First-principles data

Ti₄N₃ (space group R3̄m) by DFT (PBEsol) → intrinsic (phonon-limited) resistivity along the easy transport direction at room temperature 43.00 μΩ-cm, ratio of the resistivity along the least conductive direction to that along the most conductive 1.45, phonon-limited electrical resistivity at 77 K from the Ziman formula 3.57 μΩ-cm, temperature coefficient of resistivity (TCR) due to electron-phonon scattering at room temperature 0.454 % per K, electron mean free time in the Drude model at room temperature 8.2 fs, DFT-PBEsol intraband plasma frequency 3.31 eV
TiAsTe (space group Immm) by r2SCAN meta-GGA → intrinsic (phonon-limited) resistivity along the easy transport direction at room temperature 33.46 μΩ-cm, ratio of the resistivity along the least conductive direction to that along the most conductive 2.40, phonon-limited resistivity at 77 K from the Ziman formula (r2SCAN) 6.62 μΩ-cm, r2SCAN phonon-limited TCR at room temperature 0.38 % per K, Drude relaxation time at room temperature (r2SCAN) 38.6 fs, plasma energy ħω_p (r2SCAN) 1.57 eV
NbPSe (space group Immm) by r2SCAN meta-GGA → intrinsic (phonon-limited) resistivity along the easy transport direction at room temperature 44.60 μΩ-cm
KZr₃C₂O₂ (space group R3̄m) by r2SCAN meta-GGA → intrinsic (phonon-limited) resistivity along the easy transport direction at room temperature 13.96 μΩ-cm, ratio of the resistivity along the least conductive direction to that along the most conductive 180.95, phonon-limited resistivity at 77 K from the Ziman formula (r2SCAN) 1.26 μΩ-cm, r2SCAN phonon-limited TCR at room temperature 0.482 % per K, Drude relaxation time at room temperature (r2SCAN) 16.4 fs, plasma energy ħω_p (r2SCAN) 3.78 eV
hP6-WB₂ by DFT (PBEsol) → intrinsic (phonon-limited) resistivity along the easy transport direction at room temperature 6.02 μΩ-cm, ratio of the resistivity along the least conductive direction to that along the most conductive 2.49, phonon-limited electrical resistivity at 77 K from the Ziman formula 0.94 μΩ-cm, temperature coefficient of resistivity (TCR) due to electron-phonon scattering at room temperature 0.47 % per K, electron mean free time in the Drude model at room temperature 41.9 fs, DFT-PBEsol intraband plasma frequency 3.41 eV
CaRhIr (space group Imma) by DFT (PBEsol) → intrinsic (phonon-limited) resistivity along the easy transport direction at room temperature 70.24 μΩ-cm, ratio of the resistivity along the least conductive direction to that along the most conductive 1.36, phonon-limited electrical resistivity at 77 K from the Ziman formula 17.63 μΩ-cm, temperature coefficient of resistivity (TCR) due to electron-phonon scattering at room temperature 0.34 % per K, electron mean free time in the Drude model at room temperature 3.5 fs, DFT-PBEsol intraband plasma frequency 4.08 eV
Zr₂B₂C (space group R3̄m) by DFT (PBEsol) → intrinsic (phonon-limited) resistivity along the easy transport direction at room temperature 6.67 μΩ-cm, ratio of the resistivity along the least conductive direction to that along the most conductive 1.07, phonon-limited electrical resistivity at 77 K from the Ziman formula 0.31 μΩ-cm, temperature coefficient of resistivity (TCR) due to electron-phonon scattering at room temperature 0.53 % per K, electron mean free time in the Drude model at room temperature 44.3 fs, DFT-PBEsol intraband plasma frequency 3.98 eV
Na₂Cd₂SnAs (space group P4mm) by r2SCAN meta-GGA → intrinsic (phonon-limited) resistivity along the easy transport direction at room temperature 21.31 μΩ-cm, ratio of the resistivity along the least conductive direction to that along the most conductive 28.20, phonon-limited resistivity at 77 K from the Ziman formula (r2SCAN) 7.18 μΩ-cm, r2SCAN phonon-limited TCR at room temperature 0.34 % per K, Drude relaxation time at room temperature (r2SCAN) 11.1 fs, plasma energy ħω_p (r2SCAN) 3.75 eV